[DFT (r2SCAN)] Rh2TiIn (I4/mmm): interband imaginary permittivity ε″ at 3 eV = 23, interband imaginary permittivity ε″ at 5 eV = 8.1
[DFT (r2SCAN)] cubic TaRu2Zn (Fm-3m): interband imaginary permittivity ε″ at 0.5 eV = 76, interband imaginary permittivity ε″ at 0.75 eV = 7.5, interband imaginary permittivity ε″ at 1 eV = 5.5, interband imaginary permittivity ε″ at 1.25 eV = 7.9, interband imaginary permittivity ε″ at 1.5 eV = 13, interband imaginary permittivity ε″ at 2 eV = 22
[DFT (r2SCAN)] tetragonal Ca2IrPd3Sn4 (P-4m2): interband imaginary permittivity ε″ at 0.5 eV = 51, interband imaginary permittivity ε″ at 0.75 eV = 46, interband imaginary permittivity ε″ at 1 eV = 38, interband imaginary permittivity ε″ at 1.25 eV = 33, interband imaginary permittivity ε″ at 1.5 eV = 24, interband imaginary permittivity ε″ at 2 eV = 12
[DFT (r2SCAN)] SrAgIn11 (C2/m): interband imaginary permittivity ε″ at 0.5 eV = 164, interband imaginary permittivity ε″ at 0.75 eV = 122, interband imaginary permittivity ε″ at 1 eV = 95, interband imaginary permittivity ε″ at 1.25 eV = 68, interband imaginary permittivity ε″ at 1.5 eV = 44, interband imaginary permittivity ε″ at 2 eV = 24
[r2SCAN+rVV10] monoclinic Ba3Cd2As4 (C2/m): interband imaginary permittivity ε″ at 0.5 eV = 0.91, interband imaginary permittivity ε″ at 0.75 eV = 0.77, interband imaginary permittivity ε″ at 1 eV = 1.4, interband imaginary permittivity ε″ at 1.25 eV = 1.5, interband imaginary permittivity ε″ at 1.5 eV = 1.6, interband imaginary permittivity ε″ at 2 eV = 4.9
[DFT (r2SCAN)] tetragonal BaAuZn2Ga (I4mm): interband imaginary permittivity ε″ at 3 eV = 8.3, interband imaginary permittivity ε″ at 5 eV = 5.1
[DFT (r2SCAN)] Sc2CuGa9 (P4/mmm): interband imaginary permittivity ε″ at 0.5 eV = 72, interband imaginary permittivity ε″ at 0.75 eV = 72, interband imaginary permittivity ε″ at 1 eV = 73, interband imaginary permittivity ε″ at 1.25 eV = 64, interband imaginary permittivity ε″ at 1.5 eV = 63, interband imaginary permittivity ε″ at 2 eV = 39
[DFT (r2SCAN)] CaCoRhSi2 (I-4m2): interband imaginary permittivity ε″ at 0.5 eV = 28, interband imaginary permittivity ε″ at 0.75 eV = 35, interband imaginary permittivity ε″ at 1 eV = 21, interband imaginary permittivity ε″ at 1.25 eV = 25, interband imaginary permittivity ε″ at 1.5 eV = 24, interband imaginary permittivity ε″ at 2 eV = 13
[DFT (r2SCAN)] monoclinic Mg2Ag5In3 (C2/m): interband imaginary permittivity ε″ at 3 eV = 7.3, interband imaginary permittivity ε″ at 5 eV = 2.1
[DFT (r2SCAN)] Y2MgAu4Si3 (P-4m2): interband imaginary permittivity ε″ at 3 eV = 13, interband imaginary permittivity ε″ at 5 eV = 8.0
[DFT (r2SCAN)] Sc5MgGa4 (P4/mmm): interband imaginary permittivity ε″ at 0.5 eV = 17, interband imaginary permittivity ε″ at 0.75 eV = 20, interband imaginary permittivity ε″ at 1 eV = 29, interband imaginary permittivity ε″ at 1.25 eV = 48, interband imaginary permittivity ε″ at 1.5 eV = 40, interband imaginary permittivity ε″ at 2 eV = 24
[DFT (r2SCAN)] ZrNb4Ir5 (P4/mmm): interband imaginary permittivity ε″ at 0.5 eV = 55, interband imaginary permittivity ε″ at 0.75 eV = 27, interband imaginary permittivity ε″ at 1 eV = 10, interband imaginary permittivity ε″ at 1.25 eV = 6.9, interband imaginary permittivity ε″ at 1.5 eV = 7.8, interband imaginary permittivity ε″ at 2 eV = 24